First-principles data

O vacancy with added H near the amorphous SiO2/amorphous InGaZnO4 interface, in the amorphous InGaZnO4, 0.8 Å away from interface 1 by r2SCAN (remark: one site in one model; shallow levels aren't counted; the passivant doesn't stay bonded at the defect; includes a wider rearrangement of the stack) → thermodynamically stable charge state for all Fermi levels in the gap of amorphous InGaZnO4 3 e
O vacancy with added H near the amorphous Al2O3/amorphous InGaZnO4 interface, in the amorphous Al2O3, 1.2 Å away from interface 1 by r2SCAN (remark: one site in one model; shallow levels aren't counted; the passivant doesn't stay bonded at the defect; includes a wider rearrangement of the stack) → thermodynamically stable charge state for all Fermi levels in the gap of amorphous InGaZnO4 3 e
hafnium on the gallium site near the interface of a-HfO2 on a-InGaZnO4, in the amorphous InGaZnO4, 2.9 Å away from interface 1 by TASK (remark: one site in one model; shallow levels aren't counted) → thermodynamically stable charge state for all Fermi levels in the gap of amorphous InGaZnO4 1 e